Simulation summary

formula	symmetry	system	theory	remark	net spin moment of the cell [μB]	largest spin moment on one atom [μB]
rhombohedral CdZnSeTe	R3m	gallium incorporated on the cadmium sublattice (GaCd), 1 in every 7 substituted	revPBE	doubtful	0.333	0.076